Calculated properties

Within r2SCAN on HSE06 geometries, the $\mathrm{Ga_{Ti}}$–$\mathrm{V_{O}}$ center in rutile TiO$_2$ (P4$_2$/mnm) (charge 0, spin 1/2, about C1 symmetry, nucleus: Ti with 6 O at 1.84 to 2.06 Å, 2.82 Å from the atom with the most spin) (remark: hardly checked against measurements for such a metal; the defect's images may have set the spin's place; much of the isotropic part may be the PAW potential's error; the orbital term is left out, and may be large; in a test radical the isotropic part was over 25% off the all-electron value) is found to have an A$_{iso}$(⁴⁷Ti) of 2.07 MHz.